Computed values

crystal, space group, functional, remark, formation energy [eV per atom], experiment
TiW2CrN2, P4mm, RPA@r2SCAN, -, -0.63, -
Si2Te3, "P1, triclinic", PBEsol, -, 0.15, "Si2Te3 (P-31c): formation enthalpy = -18.3 kcal/mol, or -0.159 eV/atom (mass spectrometry of vapour)"
Rb2TaBr2I4, "I4/mmm, tetragonal", SevenNet-l3i5 (machine-learned potential), -, -1.17, -
W2Ti2STe7, "P3m1, trigonal", MACE-MPA-0 (machine-learned potential), doubtful: it includes the strain energy of another functional's geometry, -0.40, -
Tl2RbAsF6, "Fm-3m, cubic", PBEsol, -, -2.01, -
Rb3CrO8, I-42m, r2SCAN, -, -1.27, -
CdV2Se4, C2/m, r2SCAN, -, -0.73, -
Fe2Co5Zn, I4/mmm, r2SCAN, -, -0.13, -